We ran GGA-PBEsol on Vac(Na)^{0} in tetragonal NaFeAs (sodium iron arsenide) in P4/nmm, #129 (24-atom cell) and found that its mean outward shift of the defect site's first shell of neighbours is -0.011 Å and its largest shift of a host atom is 0.101 Å. When Vac(W)^{0} in 2H-tungsten diselenide (under +0.8% of biaxial strain in the (0001) plane, 24-atom cell) is calculated with PBE+D3(BJ), the mean outward shift of the defect site's first shell of neighbours is -0.023 Å and the largest shift of a host atom is 0.065 Å. When Vac(N)^{0} in rhombohedral TaNbCN in R3m, #160 (28-atom cell) is calculated with GGA-PBEsol, the mean outward shift of the defect site's first shell of neighbours is -0.004 Å and the largest shift of a host atom is 0.059 Å. When a neutral C vacancy in Hf2TiCN2 in P3m1 (24-atom cell) is calculated with GGA-PBE, the mean outward shift of the defect site's first shell of neighbours is 0.083 Å and the largest shift of a host atom is 0.121 Å. When a neutral Sn vacancy in Rh2CdSn in Fm-3m (32-atom cell) is calculated with GGA-PBEsol, the mean outward shift of the defect site's first shell of neighbours is 0.085 Å and the largest shift of a host atom is 0.125 Å. We ran r²SCAN on Vac(Hf)^{0} in cubic HfMo2 in Fd-3m, #227 (24-atom cell) and found that its mean outward shift of the defect site's first shell of neighbours is -0.005 Å and its largest shift of a host atom is 0.007 Å. We ran GGA-PBEsol on Vac(As)^{0} (next to 1 Ga and 3 In) in monoclinic In2GaPAs2 in Cm, #8 (36-atom cell) and found that its mean outward shift of the defect site's first shell of neighbours is -0.216 Å and its largest shift of a host atom is 0.521 Å. We ran GGA-PBEsol on P(As)^{0} (site 4 of 4) in triclinic Al10Sb5PAs4 in P1, #1 (40-atom cell) and found that its mean outward shift of the defect site's first shell of neighbours is -0.068 Å and its largest shift of a host atom is 0.072 Å.